Lu2AgGa3 [P3m1], (10-12) surface by r2SCAN -> γ_surf 1.2 J m⁻²
Be8Zn2Li3B3O16 [Pc], (120) face by r2SCAN -> γ_surf 1.1 J m⁻²
Cr5B6 [Cmmm], (111) surface by r2SCAN -> γ_surf 2.6 J m⁻²
perovskite TaSrO2N [I4/mcm], (111) face by r2SCAN -> γ_surf 1.2 J m⁻²
W3Zr2Si [P4_332], (311) face by r2SCAN -> γ_surf 2.5 J m⁻²
CsK2YNb2O8 [P-3], (01-12) surface by r2SCAN -> γ_surf 0.5 J m⁻²
CrB-type YSi, (010) face by r2SCAN -> γ_surf 1.1 J m⁻²
BaNb4O11 [P6322], (10-10) surface by r2SCAN -> γ_surf 0.9 J m⁻²